{"compound": "LiBC4N4", "space_group": "P-43m", "method": "HSE", "computed electronic band gap [eV]": 8.02}